Simulation summary

With r²SCAN, we obtain for P at a (10-11)[1-210] STGB in hcp Ru (on Ru sites, solute coverage 2.53 atoms/nm²) a shortest P-Ru distance of 2.44 Å, a Bader charge of the P solute of -0.36 e and an expansion normal to the boundary, relative to the clean one of -0.07 Å.
With r²SCAN, we obtain for P occupying Ru sites at a symmetric tilt boundary in CsCl-type RuAl (Σ = 5, boundary plane (310), tilt axis [001]) (number of solute atoms per unit GB area = 3.55 nm⁻²) (remark: the solute changed the boundary's structure) a shortest P-Ru distance of 2.26 Å, a shortest P-Al distance of 2.27 Å and an expansion normal to the boundary, relative to the clean one of 0.15 Å.